With HSE06 hybrid DFT, we obtain for Ga on Si's site next to interstitial O in 4H-SiC in P63mc a net spin moment (charge +1) of 0 μB, a net spin moment (charge 0) of 1 μB, a net spin moment (charge -1) of 0 μB and a net spin moment (charge -3) of 0 μB.
Calculations on Ti on Hf's site next to interstitial N in monoclinic HfO2 in P21/c with r2SCAN meta-GGA (remark: Ti_Hf–N_i(-3) can rearrange into a lower defect; Ti_Hf–N_i can rearrange into a lower defect; N_i(-3) can rearrange into a lower defect; the host may rearrange around N_i(-3); N_i can rearrange into a lower defect) yield a binding energy (positive if they attract) (Ti_Hf(0) + N_i(-3) → Ti_Hf–N_i(-3)) of 0.66 eV.